C49 HfSi2 in Cmcm, (001) surface, 9.1 Å film
functional: WC
remark: doubtful: it includes the strain energy of another functional's geometry
γ_surf: 1.70 J/m2

Fe (0 0 1) in Fm-3m, slab thickness = 13.6 Å
functional: r²SCAN
remark: doubtful
γ_surf: 3.71 J/m2
experiment: Fe (Im-3m): mean surface energy = 2.17 J/m²

ZnSiN2 (11-20) in R-3m, slab thickness = 7.1 Å
functional: LDA
remark: doubtful: it includes the strain energy of another functional's geometry
γ_surf: 2.90 J/m2

CsCl-type NiAl (1 1 0), slab thickness = 10.1 Å
functional: MEAM (force field)
γ_surf: 1.65 J/m2

thortveitite-type In2Ge2O7 (1 1 0) in C2/m, slab thickness = 10.6 Å
functional: PET-OMAD-S (machine-learned potential)
γ_surf: 0.94 J/m2

Pb5SSe2Te2 (11-20) in R3m, slab thickness = 8.8 Å
functional: MACE-MPA-0 (machine-learned potential)
γ_surf: 0.20 J/m2

zinc-blende GaN in F-43m, (110) surface, 6.4 Å film
functional: SevenNet-l3i5 (machine-learned potential)
γ_surf: 1.64 J/m2

ordered CdSe0.5Te0.5 (11-20) in R3m, slab thickness = 9.1 Å
functional: MACE-MPA-0+D3(BJ) (machine-learned potential)
γ_surf: 0.35 J/m2

HfZrNbN3 (1 1 0) in I4mm, slab thickness = 6.7 Å
functional: PET-OMat-S (machine-learned potential)
γ_surf: 1.15 J/m2

TiPdGe (10-10) in P-62m, slab thickness = 15.4 Å
functional: GGA-PBEsol
remark: doubtful: it includes the strain energy of another functional's geometry
γ_surf: 2.01 J/m2

TiW3 (1 0 0) in C2/m, slab thickness = 8.9 Å
functional: LDA
remark: doubtful: it includes the strain energy of another functional's geometry
γ_surf: 3.51 J/m2

NbSiC2 (10-10) in P63mc, slab thickness = 11.0 Å
functional: MACE-MPA-0 (machine-learned potential)
γ_surf: 1.50 J/m2

AgCoAl (1 0 0) in I4mm, slab thickness = 5.8 Å
functional: PET-OMat-S (machine-learned potential)
γ_surf: 1.46 J/m2

cubic GaAs (1 1 0), slab thickness = 22.4 Å
functional: GGA-PBE
γ_surf: 0.57 J/m2
experiment: surface energy = 0.86 J/m² (zinc-blende, (110) face)

rutile-type SiO2 (1 0 0), slab thickness = 10.5 Å
functional: LAK
remark: doubtful: it includes the strain energy of another functional's geometry
γ_surf: 1.28 J/m2
experiment: SiO2 (phase not stated): mean surface energy = 0.287 J/m² (surface free energy in vacuo)

body-centered cubic Ta (0 0 1), slab thickness = 4.9 Å
functional: LDA (VWN)
remark: doubtful: it includes the strain energy of another functional's geometry
γ_surf: 2.81 J/m2
experiment: Ta (Im-3m): mean surface energy = 2.5 J/m² (solid-vapor, at the melting point)

cubic GaSb (1 1 0), slab thickness = 8.6 Å
functional: GGA-PBE
remark: doubtful: it includes the strain energy of another functional's geometry
γ_surf: 0.42 J/m2

CuAl4 (1 1 0) in Immm, slab thickness = 9.0 Å
functional: GGA-PBEsol
γ_surf: 0.94 J/m2

Al3P2As in P3m1, (11-20) surface, 9.8 Å film
functional: LDA
remark: doubtful: it includes the strain energy of another functional's geometry
γ_surf: 1.03 J/m2

TiTaCN (11-20) in R3m, slab thickness = 9.2 Å
functional: PET-MAD-S 1.6 (machine-learned potential)
γ_surf: 3.30 J/m2

ordered In0.5Al0.5N (1 0 0) in Pna21, slab thickness = 11.4 Å
functional: LDA
remark: doubtful: it includes the strain energy of another functional's geometry
γ_surf: 1.99 J/m2

AuInAsCl in Pmn21, (100) surface, 8.1 Å film
functional: GGA-PBE
γ_surf: -0.01 J/m2

Pt2GeSi in P21/m, (010) surface, 3.7 Å film
functional: MACE-MPA-0 (machine-learned potential)
γ_surf: 0.88 J/m2

SrAl2Si2 (10-11) in P-3m1, slab thickness = 13.1 Å
functional: PET-OMAD-S (machine-learned potential)
γ_surf: 1.02 J/m2

NiAs-type NiS (11-20), slab thickness = 6.8 Å
functional: SevenNet-l3i5 (machine-learned potential)
γ_surf: -0.15 J/m2

In2GaP3 (0 1 0) in Imm2, slab thickness = 18.2 Å
functional: GGA-PBEsol
γ_surf: 0.72 J/m2

Au (0 0 1) in Im-3m, slab thickness = 11.6 Å
functional: GGA-PBE
γ_surf: 1.01 J/m2
experiment: Au (Fm-3m): mean surface energy = 1.4 J/m² (solid-vapor)

TiSiO4 in Cmmm, (010) surface, 12.5 Å film
functional: MACE-MPA-0 (machine-learned potential)
γ_surf: 0.68 J/m2

fct CoPt (1 1 0), slab thickness = 11.4 Å
functional: MEAM (force field)
γ_surf: 2.38 J/m2

ScAlN2 in R-3m, (11-20) surface, 9.2 Å film
functional: GGA-PBE
γ_surf: 2.50 J/m2

In2CuIrSn2 (11-20) in R-3m, slab thickness = 4.5 Å
functional: LDA
γ_surf: 0.97 J/m2

PdSeS in P21/c, (001) surface, 8.7 Å film
functional: GGA-PBEsol
γ_surf: 0.61 J/m2